Calculated properties

Task: estimate the GGA-PBEsol result for a neutral H interstitial in RhNiCu6 (space group P4/mmm) (32-atom cell).
Answer: density of states within about 0.4 eV of the Fermi level 0.743 states/eV per atom

Task: estimate the GGA-PBEsol result for Hf_Mg in chalcopyrite magnesium silicon arsenide (space group I-42d) (substituted fraction x = 1/10).
Answer: net spin moment of the cell 1.926 μB and largest spin moment on one atom 0.564 μB

Q: What does r²SCAN give for a (001)-oriented surface of TiAu2Zn2 (space group Cmcm) (d_slab = 8.6 Å)?
A: The mean distance to the nearest neighbour is 2.656 Å, the distance between the film's outermost nuclei is 7.695 Å and the shortest distance between two atoms is 2.588 Å.

Task: estimate the WC result for V_P× (site 6 of 6) in InGa3Al2P6 (space group Pmm2) (24-atom cell, chemical potentials of the pure elements) (remark: doubtful: it includes the strain energy of another functional's geometry).
Answer: defect formation energy 3.3 eV

Q: What does HSE give for a (010)-oriented film of Y3FeAg (thickness: approx. 8 Å, indexing: ordered cell)?
A: The density of states within about 0.2 eV of the Fermi level is 0.735 states/eV per atom.

Q: What does MS-PBEl give for a (10-10)-oriented film of Y3CuAl5 (thickness: approx. 12 Å, indexing: ordered cell)?
A: The work function is 3.3 eV.

Task: estimate the r²SCAN result for Fe3Co5Ni2 (space group Cm).
Answer: density of states within about 0.4 eV of the Fermi level 0.840 states/eV per atom, spin polarisation near the Fermi level -69.84 % and largest spin moment on one atom 2.746 μB

Task: estimate the HSEsol result for a (100)-oriented surface of WMoIrAg (space group Pmma) (d_slab = 8.9 Å) (remark: doubtful: it includes the strain energy of another functional's geometry).
Answer: surface energy 2.5 J/m2

Q: What does HSE03 give for a (001)-oriented surface of Y2HfP3 (space group I4/mmm) (d_slab = 16.3 Å)?
A: The density of states within about 0.2 eV of the Fermi level is 0.262 states/eV per atom.

Task: estimate the PET-OMAD-S (machine-learned potential) result for Sb_Sn (next to 6 Se) in Sn2Ge3SSe4 (space group Cm) (substituted fraction x = 1/6).
Answer: substitution energy 0.7 eV

Task: estimate the r²SCAN result for Ge_Sn× (site 1 of 3) in Ba2Au3Sn4Ge (space group P-4m2) (30-atom host supercell).
Answer: density of states within about 0.4 eV of the Fermi level 0.362 states/eV per atom

Q: What does r2SCAN+SOC give for Ti_Hf× in HfTiN2 (space group P63/mmc) (32-atom host supercell)?
A: The density of states within about 0.4 eV of the Fermi level is 0.179 states/eV per atom.